DFT results

Be3CdSe2Te2 (Fmm2) by r2SCAN meta-GGA => direction-averaged optical dielectric constant 6.582, directionally averaged long-wavelength refractive index 2.566